{"compound": "disilicon dinitride oxide", "space_group": "Cmc21", "system": "fluorine-nitrogen pair (F_O–N_O), charge +1, spin 1/2, about Cs symmetry, nucleus: F with 2 Si at 1.78 to 1.79 Å, part of the defect, 3.04 Å from the atom with the most spin", "method": "DD-PBE0 on HSE06 geometries", "isotropic part of the fluorine-19 hyperfine coupling [MHz]": -8.52, "anisotropic ¹⁹F hyperfine constant b (A∥ = a + 2b) [MHz]": 1.71, "atomic spin population (Voronoi partitioning) [electrons]": -0.001}
{"compound": "ordered Hf0.5Zr0.5O2", "space_group": "Pc", "system": "carbon-fluorine pair (C_O–F_O), polar orthorhombic phase, Hf and Zr in alternate (001) planes, charge -2, spin 1/2, on the O site with 1 Hf and 2 Zr at a mean 2.11 Å and the O site with 2 Hf and 2 Zr at a mean 2.19 Å, about C1 symmetry, nucleus: F with 2 Zr at 2.14 to 2.37 Å and 1 Hf at 2.27 Å, part of the defect, 2.14 Å from the atom with the most spin", "method": "HSE06", "remark": "in a test radical the isotropic part was over 25% off the all-electron value", "isotropic part of the fluorine-19 hyperfine coupling [MHz]": -3.35, "anisotropic ¹⁹F hyperfine constant b (A∥ = a + 2b) [MHz]": 9.92}
{"compound": "monoclinic hafnium oxide", "space_group": "P21/c", "system": "barium-fluorine pair (Ba_Hf–F_i), charge 0, spin 1/2, about C1 symmetry, nucleus: F with 3 Hf at 2.17 to 2.66 Å, 2 O at 2.27 to 2.37 Å and 1 Ba at 2.40 Å, part of the defect, 3.02 Å from the atom with the most spin", "method": "HSE06", "remark": "a lower, rearranged state exists; in a test radical the isotropic part was over 25% off the all-electron value", "isotropic part of the fluorine-19 hyperfine coupling [MHz]": -2.44, "anisotropic ¹⁹F hyperfine constant b (A∥ = a + 2b) [MHz]": 2.11}
{"compound": "4H-SiC", "space_group": "P63mc", "system": "B on C's site next to interstitial F, 4H polytype, charge -1, spin 1/2, on the quasi-cubic site of C, about Cs symmetry, nucleus: F with 3 Si at 1.88 to 1.93 Å and 1 B at 2.14 Å, part of the defect, 2.14 Å from the atom with the most spin", "method": "r2SCAN on HSE06 geometries", "remark": "this charge is never the stable one; in a test radical the isotropic part was over 25% off the all-electron value", "isotropic part of the fluorine-19 hyperfine coupling [MHz]": 435, "anisotropic ¹⁹F hyperfine constant b (A∥ = a + 2b) [MHz]": 203}